Simulation summary

DFT (r2SCAN) predicts that D023 HfAl3 has a r2SCAN-calculated λ × mean-squared phonon energy of 176 meV² and an ω_log of 23.0 meV.